Computed values

1. PtS2 (R-3m), S vacancy, in the growth that favours it most: r2SCAN+rVV10 with HSE06 band edges formation energy with Fermi level at valence band top (charge +1) 1.45 eV, formation energy with Fermi level at valence band top (charge 0) 1.83 eV, formation energy with Fermi level at valence band top (charge -1) 3.17 eV, formation energy with Fermi level at valence band top (charge -2) 4.92 eV, formation energy with Fermi level at valence band top (charge -3) 7.06 eV, formation energy with Fermi level at valence band top (charge -4) 9.40 eV
2. ilmenite-type CaSnO3, promethium atom occupying a calcium lattice site, in the growth limit that most favours this defect: r2SCAN with HSE06 band edges (remark: further charges may be stable) formation energy with Fermi level at valence band top (charge +1) -2.71 eV, formation energy with Fermi level at valence band top (charge -1) 7.26 eV
3. Cu2CdSiTeSe3 (#8), indium atom occupying a cadmium lattice site, in the growth limit that most favours this defect: r2SCAN with HSE06 band edges formation energy with Fermi level at valence band top (charge +1) -0.14 eV, formation energy with Fermi level at valence band top (charge 0) 1.02 eV, formation energy with Fermi level at valence band top (charge -1) 2.36 eV
4. SnS2 (R-3m), interstitial Sn, in the growth that favours it most: r2SCAN+rVV10 with HSE06 band edges (remark: further charges may be stable) formation energy with Fermi level at valence band top (charge +4) -5.91 eV, formation energy with Fermi level at valence band top (charge +3) -4.17 eV, formation energy with Fermi level at valence band top (charge +2) -2.71 eV